Simulation summary

With r2SCAN+rVV10 shifted to the HSE06 gap, we obtain for RbNaTcBr6 in P-31c an ordinary index no at 589 nm (E ⊥ c) of 2.01 and a refractive index for 589 nm light polarised parallel to the c-axis of 2.00.

With r2SCAN+U, we obtain for AgCu3O4 in P42/m a main component Vzz of the EFG tensor at Ag of 8.41 ×10²¹ V/m², a (Vxx − Vyy)/Vzz at the Ag site of 0.00, a main component Vzz of the EFG tensor at O of 4.01 ×10²¹ V/m², a (Vxx − Vyy)/Vzz at the O site of 0.67, an absolute value of the nuclear quadrupole coupling constant of oxygen of 2.48 MHz and a position of the highest-frequency peak in the oxygen NQR spectrum of 0.693 MHz.

With r²SCAN, we obtain for nickel arsenide sulfide (NiAsS) in Pmn21 a main component Vzz of the EFG tensor at Ni of 1.65 ×10²¹ V/m², a (Vxx − Vyy)/Vzz at the Ni site of 0.54, an absolute value of the nuclear quadrupole coupling constant of nickel of 6.45 MHz, a position of the highest-frequency peak in the nickel NQR spectrum of 3.38 MHz, a main component Vzz of the EFG tensor at As of 19.4 ×10²¹ V/m² and a (Vxx − Vyy)/Vzz at the As site of 0.13.

With r²SCAN, we obtain for AgYZn4 in P6/mmm a reflectance trough wavelength of 480 nm and a dip reflectance of 44 %.